Computed values

Calculations on ZrPtGeSi [Pmn21] with r²SCAN yield a heat of formation of -0.63 eV/atom.
With MACE-MPA-0 (machine-learned potential), we obtain for W2Nb [Cmmm] an average volume per atom of 16.7 A^3/atom.
Calculations on BiNbO$_4$ [Cmc2$_1$, orthorhombic] with GGA-PBEsol yield a hole conductivity effective mass (directional harmonic mean) of 1.458 m₀.
Calculations on Ti$_4$NbCu$_3$ [P4/mmm, tetragonal] with GGA-PBEsol yield a heat of formation of -0.03 eV/atom.
With MS2, we obtain for TaRu$_2$Sb [P4/mmm, tetragonal] an electronic density of states near the Fermi level (within about 0.2 eV) of 0.820 states/eV per atom and an avg. Fermi velocity v$_F$ of 3.862 10⁵ m/s.
With GGA-PBEsol, we obtain for KCu2SbSe4 [I-42m] an average volume per atom of 25.9 A^3/atom.
Calculations on SrGaAs [P3m1, trigonal] with GGA-PBEsol yield a calculated energy band gap of 0.18 eV.
Calculations on ordered Sn$_{1.5}$Si$_{1.5}$Pb [Amm2, orthorhombic] with MACE-MPA-0 (machine-learned potential) yield a Hill-averaged shear modulus G$_H$ of 9.09 GPa, a Hill-averaged Young's modulus of 25.25 GPa, a frequency of the highest optical mode at Γ in the computed cell of 307.9 1/cm, a Poisson's ratio (Hill) of 0.390, a polycrystalline longitudinal sound velocity of 2.952 km/s and a shear sound speed (polycrystalline) of 1.255 km/s.
Calculations on AlB$_2$N$_3$ [Imm2, orthorhombic] (under biaxial strain of -1% in the (010) plane) with r²SCAN yield a unit-cell edge length a of 2.697 Å, a unit-cell edge length b of 8.211 Å, a unit-cell parameter c of 3.875 Å, a ρ$_{calc}$ of 3.507 g cm⁻³, a ⟨d$_{NN}$⟩ of 1.613 Å and a shortest center-to-vertex distance in the N coordination polyhedron of 1.574 Å.
Calculations on SrS$_3$ [P$\bar{4}$2$_1$m, tetragonal] with WC yield a hole conductivity effective mass (directional harmonic mean) of 1.105 m₀.
Calculations on NaZrPO$_5$ [C2/c, monoclinic] with RS-DDH yield a calculated energy band gap of 7.23 eV.
Calculations on ordered Cd$_{0.25}$Hg$_{0.5}$Zn$_{0.25}$S [P3m1, trigonal] with GGA-PBEsol yield a wavenumber of the lowest-lying optical phonon at the Brillouin zone centre (negative if imaginary) of 22.24 1/cm, a direction-averaged lattice contribution to the thermal conductivity at 300 K of 1.712 W/m·K, a phonon thermal conductivity perpendicular to the c-axis at 300 K of 1.958 W/m·K and an orientation-averaged phonon thermal conductivity at 300 K for isotopically pure material of 1.731 W/m·K.
With PET-OMat-S+D3(BJ) (machine-learned potential), we obtain for ScBiO$_4$ [P2/c, monoclinic] (remark: without LO-TO splitting) a maximum zone-center phonon frequency (no LO-TO splitting) of 645 1/cm.
Calculations on V$_3$CrRu$_4$ [Im$\bar{3}$m, cubic] with AM05 yield a magnetic moment of 0.42 μB/atom.
With r2SCAN+D3(BJ), we obtain for HfMoS$_4$ [R3m, rhombohedral] a wavenumber of the lowest-lying optical phonon at the Brillouin zone centre (negative if imaginary) of 26.18 1/cm.
Calculations on Zr3SeTe5 [P3m1] with HSE06+D3(BJ) yield a bulk modulus B of 37 GPa.